Simulation summary

r²SCAN run on Cr2AlB [P63/mmc, hexagonal], uniaxial [11-20] strain of +1.6% finished: volume = 11.3 Å³ per atom
r²SCAN run on BaCaSnBi [Pmmm, orthorhombic] finished: lattice constant a = 4.741 Å, lattice constant b = 5.340 Å, lattice constant c = 5.370 Å, density = 6.169 g/cm³, mean distance to the nearest neighbour = 3.571 Å
vdW-DF-cx run on CsPN2 [Fd-3m, cubic] finished: volume = 14.1 Å³ per atom
HSE run on TiPdZn2 [Imm2, orthorhombic] finished: calculated band gap = 0.00 eV
HSE run on BaLaCl5 [C2/c] finished: calculated band gap = 5.58 eV
r²SCAN run on Tl2SiSe3 [P-1, triclinic] (remark: without LO-TO splitting) finished: top optical phonon = 455 cm⁻¹
SevenNet-l3i5+D3(BJ) (machine-learned potential) run on PbZnSeTe [R3m, rhombohedral], lattice parameters set to HgZnSeTe values finished: lowest optical phonon at the zone centre (negative if imaginary) = -41.56 cm⁻¹
GGA-PBEsol run on Zn3Al2Te6 [R3] (remark: without LO-TO splitting) finished: top optical phonon = 311 cm⁻¹